r²SCAN+rVV10 predicts that the etch step (*O)2SiF2 + CF2(g) → (*O)SiF2-CF2-*O (CF2 inserting into the Si-O back bond; once the site has reacted with 1 HF) on amorphous SiO2 with 4.1 F per nm² (at a site with one Si that starts bonded to F at 1.56, F at 1.57, O at 1.60 and O at 1.60 Å, whose 1.60 Å bond breaks, 1.45 nm² cell) (remark: one patch of a glass that a learned potential made; one site of one small amorphous model; the surface is metastable, as it has a lower form; so low a frequency is only rough) has a lower-bound value of the transition structure's imaginary frequency of 193 cm⁻¹.